Simulation summary

Ge3N4 in P31c, No. 159 by PBEsol0 => calculated band-gap energy 4.49 eV